Compound  System  Method  Remark  Result
Ag solutes at the symmetric Σ7 (21-30)[0001] tilt boundary in hcp Ru  sitting substitutionally on Ru positions, solute excess counted as 3.28 solute atoms per nm²  r2SCAN + Landauer transport  this method missed its lab check on pure metals' clean boundaries; may not be converged  solute-induced increase in specific grain boundary resistance 0.232 fΩ m²; areal resistance 0.808 fΩ m²; electron reflection coefficient R (mean) 54.2 %; Landauer conductance per unit cross-sectional area 0.6708 ×10¹⁵ S/m²
interstitial fluorine in the Σ9 (221)[1-10] symmetrical tilt boundary of CsCl-structured NiAl  areal solute density 1.35 atoms/nm²  LAK + Landauer transport  the same calculation in r2SCAN missed its lab check on pure metals' clean boundaries; a lower structure may exist; may not be converged  solute-induced increase in specific grain boundary resistance 0.12 fΩ m²; areal resistance 1.30 fΩ m²; electron reflection coefficient R (mean) 57.9 %; Landauer conductance per unit cross-sectional area 0.4453 ×10¹⁵ S/m²
bcc Mo Σ33 (33.6°) asymmetric grain boundary (-2 -13 5)/(-3 -3 2) with an O interstitial  site ranked 57 of 90 by stability with a machine-learned interatomic potential (1 = most stable), 0.72 solute atoms/nm²  r2SCAN + Landauer transport  this method missed its lab check on pure metals' clean boundaries  solute-induced increase in specific grain boundary resistance 0.068 fΩ m²; areal resistance 0.906 fΩ m²; mean electron reflectance with the (-2 -13 5) grain as the incident side 52.7 %; mean electron reflectance with the (-3 -3 2) grain as the incident side 52.0 %; Landauer conductance per unit cross-sectional area 0.5782 ×10¹⁵ S/m²
C at the Σ27 (115)[1-10] symmetric tilt grain boundary in fcc Cu  interstitial solute, areal density 3.01 nm⁻²  r2SCAN + Landauer transport  this method missed its lab check on pure metals' clean boundaries; may depend on the cell's size; the solute changed the boundary's structure; may not be converged  solute-induced increase in specific grain boundary resistance 0.237 fΩ m²; areal resistance 0.358 fΩ m²; electron reflection coefficient R (mean) 28.8 %; Landauer conductance per unit cross-sectional area 0.8040 ×10¹⁵ S/m²
H at the Σ9 (221)[1-10] symmetric tilt grain boundary in fcc Rh  interstitial, 2.31 solute atoms per nm²  r2SCAN + Landauer transport  this method missed its lab check on pure metals' clean boundaries; may not be converged  solute-induced increase in specific grain boundary resistance 0.003 fΩ m²; areal resistance 0.407 fΩ m²; electron reflection coefficient R (mean) 47.9 %; Landauer conductance per unit cross-sectional area 1.175 ×10¹⁵ S/m²
Ru substituting for Al at the Σ3 (111)[1-10] symmetric tilt grain boundary in CsCl-type RuAl  3.24 solute atoms per nm²  PBEsol + Landauer transport  the same calculation in r2SCAN missed its lab check on pure metals' clean boundaries; may not be converged  solute-induced increase in specific grain boundary resistance -0.29 fΩ m²; areal resistance 1.21 fΩ m²; electron reflection coefficient R (mean) 62.6 %; Landauer conductance per unit cross-sectional area 0.5176 ×10¹⁵ S/m²